PBEsol predicts that Fe<sub>2</sub>PdNi<sub>6</sub> in C2/m has a magnetization M of 1.06 Bohr magnetons per atom. r2SCAN gives Cu<sub>6</sub>Ge in R-3m a DOS within ~0.2 eV of E<sub>F</sub> of 0.272 states/eV per atom. r2SCAN+D3(BJ) gives C2H6N4Se2 in P21/c an electron band mass of 3.67 m0. PBEsol gives AuPd<sub>2</sub>CuSn<sub>2</sub> in P3m1 an atomic volume of 16.7 Å^3/atom. r2SCAN-L predicts that SnWSSe<sub>3</sub> in Pm (remark: doubtful: it includes the strain energy of another functional's geometry) has a formation enthalpy of -0.37 eV per atom. PET-OMat-S (machine-learned potential) predicts that Ti<sub>2</sub>Pb<sub>3</sub> in Fdd2 (remark: without LO-TO splitting) has a top zone-centre optical mode of 210 1/cm. PBEsol gives SrAuO<sub>2</sub> in R-3m (remark: without LO-TO splitting) a top zone-centre optical mode of 679 1/cm. PBEsol+DMFT gives NbFe2Au8 in C2/m a theoretical band gap of 0.00 eV. r2SCAN gives Al<sub>4</sub>Co<sub>5</sub> in I4/mmm (remark: doubtful: the cell is unstable against strain in DFT) a C44 of 138.8 GPa, a Voigt-Reuss-Hill Poisson ratio ν<sub>VRH</sub> of 0.247, a longitudinal acoustic velocity (polycrystalline average) of 6.804 km s⁻¹, a S-wave velocity of the polycrystalline material of 3.942 km s⁻¹ and a θ<sub>D</sub>^el of 568.9 K. GLLB-SC predicts that In<sub>3</sub>AuO<sub>6</sub> in P-1 (at 2 gigapascals) has a direction-averaged hole mass m<sub>h</sub> (harmonic mean) of 1.335 m0. r2SCAN predicts that Cr<sub>2</sub>Ir<sub>2</sub>Co<sub>2</sub>GaSi in P-4m2 has a formation enthalpy of -0.35 eV per atom. LAK gives Sr<sub>4</sub>N<sub>2</sub>HBr in R-3m a theoretical band gap of 2.31 eV. LDA+U+SOC predicts that Ba<sub>2</sub>FePbO<sub>6</sub> in Fm-3m (at 6 gigapascals) (remark: not the ground state) has a magnetization M of 0.40 Bohr magnetons per atom. PBEsol predicts that Fe<sub>3</sub>Ir<sub>2</sub>PdNi<sub>6</sub> in Pmm2 has a distance from Ni to its farthest first-shell neighbor of 2.629 Å. EAM (force field) gives NiAu<sub>8</sub> in I4/mmm ([100] axis strained by +2%, remaining dimensions unchanged) a strain-induced change in total energy of 4.205 meV per atom and a σ (uniaxial, tension positive) of 3.952 GPa. rev-vdW-DF2 gives VPt2S2Se4 in P-3m1 (spins alternating (10-10) planes) a DOS within ~0.4 eV of E<sub>F</sub> of 0.499 states/eV per atom, a maximum local spin moment of 1.352 μ_B and a relative energy vs. FM start of 81.00 meV per V atom. PBEsol gives ZrScC<sub>4</sub> in P6/mmm a C33 of 312.2 GPa, a C44 of 146.4 GPa, a Voigt-Reuss-Hill Poisson ratio ν<sub>VRH</sub> of 0.356, a longitudinal acoustic velocity (polycrystalline average) of 7.978 km s⁻¹, a S-wave velocity of the polycrystalline material of 3.772 km s⁻¹ and a θ<sub>D</sub>^el of 617.7 K. optB86b-vdW predicts that Mg<sub>4</sub>La<sub>4</sub>BiP<sub>3</sub>O<sub>2</sub> in Amm2 (remark: doubtful: it includes the strain energy of another functional's geometry) has a formation enthalpy of -1.53 eV per atom. PBEsol gives Mo<sub>2</sub>NbW<sub>5</sub> in Cmmm an atomic volume of 15.8 Å^3/atom. r2SCAN+rVV10 predicts that Pb<sub>2</sub>ZrTiO<sub>6</sub> in Fm-3m has an electron band mass of 0.77 m0. LDA predicts that YMoN<sub>3</sub> in Ama2 has a formation enthalpy of -1.22 eV per atom. PBEsol gives CdSe in R3m an electron band mass of 0.05 m0. Measurements on CdSe (phase not stated) find an electron mass of 0.13 m_e (4 K). PBEsol gives MgLi2SiS2Se2 in C2 a formation enthalpy of -1.06 eV per atom. PET-OMat-S (machine-learned potential) predicts that Ti8Mn3Ag in P4/mmm has a G<sub>Hill</sub> of 36.43 GPa, a Hill-averaged Young's modulus of 99.72 GPa, a C11 of 239.5 GPa, a C12 of 74.80 GPa, a C13 of 87.07 GPa and a C33 of 172.2 GPa.